According to DFT (PBEsol), tetragonal MnCoAl [I4mm] has a V/N of 11.6 Å^3/atom. At the HSE06+D3(BJ) level, trigonal Pt3SSe5 [P31m] (+1% uniaxial strain along [11-20]) (remark: doubtful: it relaxed to a cell whose proportions differ from the given one's by over 8%) shows a V/N of 18.7 Å^3/atom. According to SevenNet-l3i5 (machine-learned potential), tetragonal CrPd3 [I4/mmm] (-0.8% biaxial strain in the (001) plane) has a V/N of 14.9 Å^3/atom. According to PET-OMAD-S (machine-learned potential), monoclinic Ag2ZnSiSSe3 [Cm] (Cm order with 50% unlike pairs) has a V/N of 22.7 Å^3/atom.